First-principles data

compound  space group  system  functional  result
WCoP  #62  -0.5% biaxial strain in the (001) plane  PBE  cell length a 5.757 Å; lattice parameter b 3.734 Å; lattice parameter c 6.776 Å; mass density 12.48 g/cm3; mean nearest-neighbor separation 2.248 Å; shortest bond length from P to its first coordination sphere 2.178 Å
BeZnS2  R3m  +2% biaxial strain in the (0001) plane  PBEsol  cell length a 3.678 Å; lattice parameter c 17.57 Å; mass density 3.352 g/cm3; mean nearest-neighbor separation 2.164 Å; shortest bond length from Zn to its first coordination sphere 2.289 Å; maximum first-shell Zn–neighbour separation r_max 2.310 Å